Pt-Pd-Au-Bi compound PtPdAuBi in #216
functional: r²SCAN
remark: doubtful
density of states N(E) averaged over approximately E$_{F}$ ± 0.4 eV: 0.362 states/eV per atom